| formula | system | method | remark | energy of the transition state relative to the gas-phase reactant [eV] |
|---|---|---|---|---|
| cleavage of a bond to H in BH2N(C(CH3)(NCH3))(CH3)* forming BHN(C(CH3)(NCH3))(CH3)* and H* on ruthenium (10-11) | - | RPBE//rev-vdW-DF2 | - | -1.47 |
| reaction Rh(acac)3* → Rh(acac)2* + acac* on Rh(111) precovered with 3.2 C2H5 per nm² | 1.57 nm² cell, acac: acetylacetonate | rev-vdW-DF2 | this method missed its lab check on clean surfaces' barriers; any barrier to entering the layer is left out; DFT didn't follow the whole path | -0.15 |
| elementary step H2* → 2H* on Mo(110) in the presence of 3.6 PF3* per nm² | 1.12 nm² cell | RPBE//rev-vdW-DF2 | any barrier to entering the layer is left out | -0.07 |
| reaction Ir(C2H4)2(acac)* → Ir(C2H4)2* + acac* on Ir(111) precovered with 11.2 Al per nm² | 1.61 nm² cell, acac: acetylacetonate | RPBE//rev-vdW-DF2 | the surface itself rearranges; the search may have missed a lower arrangement of the layer; DFT didn't follow the whole path | -1.07 |
| dissociation of adsorbed Si3H8 into adsorbed SiH3SiH2SiH2 and H on the Si-terminated C54-TiSi2(111) surface precovered with 3.7 N(CH3)2/nm² | 1.36 nm² cell | rev-vdW-DF2 | this method missed its lab check on clean surfaces' barriers; the surface itself rearranges; the layer rearranges into a higher form than its reference, and a lower one may exist; any barrier to entering the layer is left out | 0.46 |